## (0001)-oriented rhombohedral Sr3BeO4 surface in R-3c, No. 167
r²SCAN+rVV10 results
remark: about 1.4 eV less on a face of like energy
semilocal IP: 4.20 eV
E_vac − E_CBM (semilocal DFT): 0.37 eV

## (0001)-oriented hexagonal Cs2NaSb surface in P63/mmc, No. 194
r²SCAN+rVV10 results
semilocal IP: 1.80 eV
E_vac − E_CBM (semilocal DFT): 0.83 eV

## (10-14)-oriented rhombohedral KLaTe2 surface in R-3m, No. 166
r²SCAN+rVV10 results
remark: about 0.5 eV less on a face of like energy
semilocal IP: 4.93 eV
E_vac − E_CBM (semilocal DFT): 3.02 eV

## K2CuP in Cmcm, (010) surface
r²SCAN+rVV10 results
remark: about 0.3 eV more on a face of like energy
semilocal IP: 2.95 eV
E_vac − E_CBM (semilocal DFT): 1.66 eV